Simulation summary

1. chlorine-passivated germanium (001) surface with 2×1 periodicity, neutral Se atom on Ge's site, 1.28 nm² cell: r²SCAN+rVV10 (remark: includes a rearrangement of the surface) mean Se–host bond length ⟨d⟩ at a site in the outermost atomic layer 2.51 Å, mean selenium–host bond length in the third atomic layer under a dimer row 2.51 Å